When the loss of one H atom from adsorbed CH3CHNCH3 to the Al/Ir-terminated IrAl(110) surface, leaving CH3CNCH3* and H* is calculated with rev-vdW-DF2, the C-H bond length in the transition state (breaking bond) is 1.24 Å, the magnitude of the imaginary frequency at the transition state in the rigid-slab approximation is 136 cm-1, the Q_ads^TS (Bader, net) is -0.42 e and the ΔE_ZPE‡ for the forward reaction is -0.12 eV. When an O atom (bonded to 2 In and 1 Ga; 2.88 Å from the defect) at an O vacancy holding one H (charge +1; as H on metal; the missing O was bonded to 2 In and 2 Ga; nearest metals Ga at 1.8 Å, Ga at 2.0 Å, In at 2.3 Å, In at 2.4 Å and Ga at 3.4 Å) in amorphous phase of In-Ga-Zn-O with 4:1:1 cation stoichiometry is calculated with r²SCAN (remark: not checked against measurements; a learned potential made the glass; without the cell's charged background, about 0.2 eV higher per unit of positive charge; with the core hole its sign may differ), the O 1s BE shift (initial state only) vs. mean O BE of the defect-free film is 0.43 eV and the O 1s binding energy shift in the initial-state approximation, relative to the same atom without the defect is 0.17 eV.